First-principles data

| compound | symmetry | theory | energy of formation [eV per atom] |
|---|---|---|---|
| Cu4SrBaO4 | I-4m2 | DFT-PBEsol | -1.4 |